Computed values

SevenNet-l3i5 (machine-learned potential) predicts that Ti2Os (P-3m1) has a Voigt–Reuss–Hill shear modulus of 45.80 GPa, a Hill Young's modulus EH of 127.3 GPa, an elastic constant C11 of 253.0 GPa, an elastic constant C12 of 164.9 GPa, an elastic constant C13 of 159.6 GPa and an elastic constant C33 of 258.1 GPa.
MACE-MPA-0 (machine-learned potential) gives GaBPSb (I212121) a Voigt–Reuss–Hill shear modulus of 32.03 GPa, a Hill Young's modulus EH of 84.29 GPa, a Hill-averaged Poisson ratio of 0.316, a Vickers hardness HV from an empirical formula of 4.837 GPa, a longitudinal wave speed cL in a polycrystal of 4.858 km s⁻¹ and a S-wave velocity of the polycrystalline material of 2.521 km s⁻¹.
PET-MAD-S 1.6+D3(BJ) (machine-learned potential) gives Sr2ScAgF8 (I4/mmm) a Voigt–Reuss–Hill shear modulus of 36.31 GPa, a Hill Young's modulus EH of 95.65 GPa, an elastic constant C11 of 133.3 GPa, an elastic constant C12 of 65.14 GPa, an elastic constant C13 of 55.19 GPa and an elastic constant C33 of 168.7 GPa.
PET-OMat-S (machine-learned potential) predicts that BaPt2Au3 (Cmmm) has a Voigt–Reuss–Hill shear modulus of 40.34 GPa, a Hill Young's modulus EH of 107.2 GPa, a highest zone-center phonon frequency of the computed cell of 170.5 1/cm, an energy relative to the composition-weighted average of BaPt5 and BaAu5 in their P6/mmm forms of -37.70 meV atom⁻¹, a Hill-averaged Poisson ratio of 0.328 and a longitudinal wave speed cL in a polycrystal of 3.311 km s⁻¹.
PET-OMat-S (machine-learned potential) predicts that K2BeGeTe4 (I-4) has a Voigt–Reuss–Hill shear modulus of 5.88 GPa, a Hill Young's modulus EH of 16.05 GPa, an elastic constant C11 of 44.35 GPa, an elastic constant C12 of 15.84 GPa, an elastic constant C13 of 14.19 GPa and an elastic constant C33 of 19.38 GPa.
PET-OMAD-S (machine-learned potential) gives AgPd2Pt5 (Amm2) a Voigt–Reuss–Hill shear modulus of 57.46 GPa, a Hill Young's modulus EH of 158.9 GPa, a highest zone-center phonon frequency of the computed cell of 219.0 1/cm, an energy relative to the composition-weighted average of Ag3Pt5 and Pd3Pt5 in their Amm2 forms of -6.671 meV atom⁻¹, a Hill-averaged Poisson ratio of 0.382 and a longitudinal wave speed cL in a polycrystal of 4.111 km s⁻¹.
PET-OMat-S (machine-learned potential) gives Cd4HgSe2Te3 (Imm2) a Voigt–Reuss–Hill shear modulus of 14.40 GPa, a Hill Young's modulus EH of 38.32 GPa, a Hill-averaged Poisson ratio of 0.330, a longitudinal wave speed cL in a polycrystal of 3.114 km s⁻¹, a S-wave velocity of the polycrystalline material of 1.568 km s⁻¹ and an elastic-constant Debye temperature TD of 162.0 K.
PET-OMAD-S (machine-learned potential) predicts that AuPt2 (P-3m1) has a Voigt–Reuss–Hill shear modulus of 39.98 GPa, a Hill Young's modulus EH of 113.4 GPa, an elastic constant C11 of 332.8 GPa, an elastic constant C12 of 198.8 GPa, an elastic constant C13 of 185.2 GPa and an elastic constant C33 of 280.9 GPa.
SevenNet-0 (machine-learned potential) predicts that CuInAl3GaS8 (R3m) has a Voigt–Reuss–Hill shear modulus of 29.00 GPa, a Hill Young's modulus EH of 77.83 GPa, an elastic constant C11 of 133.2 GPa, an elastic constant C12 of 58.63 GPa, an elastic constant C13 of 51.58 GPa and an elastic constant C33 of 148.9 GPa.
PET-MAD-S 1.6 (machine-learned potential) gives LaYSc2Au4Ga4 (C2/m) a Voigt–Reuss–Hill shear modulus of 39.66 GPa, a Hill Young's modulus EH of 103.2 GPa, a highest zone-center phonon frequency of the computed cell of 217.8 1/cm, an energy relative to the composition-weighted average of YScAu2Ga2 and LaScAu2Ga2 in their P-3m1 forms of 10.62 meV atom⁻¹, a Hill-averaged Poisson ratio of 0.301 and a longitudinal wave speed cL in a polycrystal of 3.842 km s⁻¹.
B3LYP predicts that PbGaAlSe4 (P4/nbm) has a Voigt–Reuss–Hill shear modulus of 14.17 GPa, a Hill Young's modulus EH of 36.68 GPa, an elastic constant C11 of 38.12 GPa, an elastic constant C12 of 27.36 GPa, an elastic constant C13 of 14.48 GPa and an elastic constant C33 of 84.84 GPa.
MACE-MPA-0 (machine-learned potential) predicts that Rh3PtAl4 (P4/mmm) (remark: doubtful: the cell is unstable against strain in DFT) has a Voigt–Reuss–Hill shear modulus of 65.48 GPa, a Hill Young's modulus EH of 176.7 GPa, an elastic constant C11 of 246.6 GPa, an elastic constant C12 of 165.0 GPa, an elastic constant C13 of 174.2 GPa and an elastic constant C33 of 236.2 GPa.
GGA-PBEsol predicts that LiScAgAl (F-43m) has a Voigt–Reuss–Hill shear modulus of 53.27 GPa, a Hill Young's modulus EH of 131.4 GPa, an elastic constant C11 of 120.8 GPa, an elastic constant C12 of 62.75 GPa, an elastic constant C44 of 79.88 GPa and a Hill-averaged Poisson ratio of 0.233.
SevenNet-l3i5 (machine-learned potential) gives CrIr5 (P-62m) a Voigt–Reuss–Hill shear modulus of 102.7 GPa, a Hill Young's modulus EH of 278.8 GPa, an elastic constant C11 of 476.4 GPa, an elastic constant C12 of 277.4 GPa, an elastic constant C13 of 236.3 GPa and an elastic constant C33 of 496.8 GPa.
MACE-MPA-0 (machine-learned potential) predicts that Fe2Mn5CoAl4 (I4mm) has a Voigt–Reuss–Hill shear modulus of 72.97 GPa, a Hill Young's modulus EH of 185.1 GPa, a highest zone-center phonon frequency of the computed cell of 328.8 1/cm, an energy relative to the composition-weighted average of FeCo3Al2 and FeMn3Al2 in their P4/mmm forms of 23.75 meV atom⁻¹, a Hill-averaged Poisson ratio of 0.268 and a longitudinal wave speed cL in a polycrystal of 6.064 km s⁻¹.
PET-OMat-S (machine-learned potential) gives CdMoN2 (P63mc) a Voigt–Reuss–Hill shear modulus of 74.51 GPa, a Hill Young's modulus EH of 195.0 GPa, an elastic constant C11 of 330.6 GPa, an elastic constant C12 of 148.0 GPa, an elastic constant C13 of 69.35 GPa and an elastic constant C33 of 304.9 GPa.
PET-OMAD-S (machine-learned potential) predicts that ZrAuZn2 (F-43m) has a Voigt–Reuss–Hill shear modulus of 23.71 GPa, a Hill Young's modulus EH of 66.94 GPa, an elastic constant C11 of 139.8 GPa, an elastic constant C12 of 119.2 GPa, an elastic constant C44 of 41.11 GPa and a Hill-averaged Poisson ratio of 0.411.
SevenNet-0 (machine-learned potential) gives RuPtCoNi5 (P4/mmm) a Voigt–Reuss–Hill shear modulus of 64.42 GPa, a Hill Young's modulus EH of 176.3 GPa, an elastic constant C11 of 264.8 GPa, an elastic constant C12 of 208.7 GPa, an elastic constant C13 of 197.7 GPa and an elastic constant C33 of 270.2 GPa.
SevenNet-0 (machine-learned potential) gives MoPtNi2 (I-4m2) (remark: doubtful: it relaxed to a cell whose proportions differ from the given one's by over 8%) a Voigt–Reuss–Hill shear modulus of 40.92 GPa, a Hill Young's modulus EH of 115.3 GPa, an elastic constant C11 of 235.8 GPa, an elastic constant C12 of 191.2 GPa, an elastic constant C13 of 200.7 GPa and an elastic constant C33 of 258.2 GPa.
PET-OMAD-S (machine-learned potential) predicts that Os2B3 (P63/mmc) has a Voigt–Reuss–Hill shear modulus of 191.6 GPa, a Hill Young's modulus EH of 481.5 GPa, an elastic constant C11 of 505.9 GPa, an elastic constant C12 of 174.6 GPa, an elastic constant C13 of 227.2 GPa and an elastic constant C33 of 779.7 GPa.
SevenNet-l3i5+D3(BJ) (machine-learned potential) gives Ga2TaNbO8 (Cm) a Voigt–Reuss–Hill shear modulus of 57.58 GPa, a Hill Young's modulus EH of 155.3 GPa, a highest zone-center phonon frequency of the computed cell of 908.6 1/cm, an energy relative to the composition-weighted average of GaNbO4 and GaTaO4 in their C2/m forms of 0.305 meV atom⁻¹, a Hill-averaged Poisson ratio of 0.348 and a longitudinal wave speed cL in a polycrystal of 6.489 km s⁻¹.
PET-OMAD-S (machine-learned potential) predicts that InGa2P3 (Imm2) has a Voigt–Reuss–Hill shear modulus of 37.23 GPa, a Hill Young's modulus EH of 95.51 GPa, a Hill-averaged Poisson ratio of 0.283, a Vickers hardness HV from an empirical formula of 5.622 GPa, a longitudinal wave speed cL in a polycrystal of 5.275 km s⁻¹ and a S-wave velocity of the polycrystalline material of 2.904 km s⁻¹.
PET-MAD-S 1.6 (machine-learned potential) predicts that BaScAgTe3 (Cmcm) has a Voigt–Reuss–Hill shear modulus of 20.91 GPa, a Hill Young's modulus EH of 53.49 GPa, a highest zone-center phonon frequency of the computed cell of 207.8 1/cm, a Hill-averaged Poisson ratio of 0.279, a longitudinal wave speed cL in a polycrystal of 3.360 km s⁻¹ and a S-wave velocity of the polycrystalline material of 1.860 km s⁻¹.
MACE-MPA-0 (machine-learned potential) gives TiPd4 (I4/m) a Voigt–Reuss–Hill shear modulus of 52.76 GPa, a Hill Young's modulus EH of 142.8 GPa, an elastic constant C11 of 211.9 GPa, an elastic constant C12 of 112.8 GPa, an elastic constant C13 of 152.9 GPa and an elastic constant C33 of 203.3 GPa.
PET-OMAD-S+D3(BJ) (machine-learned potential) predicts that MgCdZn4Se4STe (P1) has a Voigt–Reuss–Hill shear modulus of 20.77 GPa, a Hill Young's modulus EH of 55.96 GPa, a highest zone-center phonon frequency of the computed cell of 359.1 1/cm, an energy relative to the composition-weighted average of Mg2Zn4Se4STe and Cd2Zn4Se4STe in their P1 forms of 3.602 meV atom⁻¹, a Hill-averaged Poisson ratio of 0.347 and a longitudinal wave speed cL in a polycrystal of 4.148 km s⁻¹.
GGA-PBEsol predicts that CdZn4Se4Te (Imm2) has a Voigt–Reuss–Hill shear modulus of 23.84 GPa, a Hill Young's modulus EH of 63.03 GPa, a Hill-averaged Poisson ratio of 0.322, a longitudinal wave speed cL in a polycrystal of 4.044 km s⁻¹ and a S-wave velocity of the polycrystalline material of 2.074 km s⁻¹.
PET-MAD-S 1.6 (machine-learned potential) predicts that ScIn3GaN5 (R3m) has a Voigt–Reuss–Hill shear modulus of 55.08 GPa, a Hill Young's modulus EH of 146.6 GPa, an elastic constant C11 of 233.2 GPa, an elastic constant C12 of 103.7 GPa, an elastic constant C13 of 87.37 GPa and an elastic constant C33 of 276.3 GPa.
MACE-MPA-0 (machine-learned potential) gives K2MgSnS4 (I-42m) a Voigt–Reuss–Hill shear modulus of 14.08 GPa, a Hill Young's modulus EH of 35.72 GPa, an elastic constant C11 of 45.89 GPa, an elastic constant C12 of 16.43 GPa, an elastic constant C13 of 7.65 GPa and an elastic constant C33 of 79.02 GPa.
r2SCAN+D3(BJ) predicts that K3Ga3SeS2Te3 (P1) has a Voigt–Reuss–Hill shear modulus of 16.99 GPa, a Hill Young's modulus EH of 43.85 GPa and a Hill-averaged Poisson ratio of 0.291.
GGA-PBEsol predicts that K2SnHfTe3Se (Pm) has a Voigt–Reuss–Hill shear modulus of 19.28 GPa, a Hill Young's modulus EH of 47.93 GPa, a highest zone-center phonon frequency of the computed cell of 158.0 1/cm, an energy relative to the composition-weighted average of K2SnHfSe4 and K2SnHfTe4 in their P2/m forms of 8.464 meV atom⁻¹, a Hill-averaged Poisson ratio of 0.243 and a longitudinal wave speed cL in a polycrystal of 3.227 km s⁻¹.
PET-OMAD-S (machine-learned potential) predicts that HgAl2Te4 (I-4) has a Voigt–Reuss–Hill shear modulus of 17.55 GPa, a Hill Young's modulus EH of 43.73 GPa, an elastic constant C11 of 41.89 GPa, an elastic constant C12 of 17.43 GPa, an elastic constant C13 of 23.66 GPa and an elastic constant C33 of 47.22 GPa.
GGA-PBEsol predicts that BeHg3Te4 (I-42m) has a Voigt–Reuss–Hill shear modulus of 18.18 GPa, a Hill Young's modulus EH of 48.16 GPa, an elastic constant C11 of 61.16 GPa, an elastic constant C12 of 38.33 GPa, an elastic constant C13 of 38.36 GPa and an elastic constant C33 of 60.10 GPa.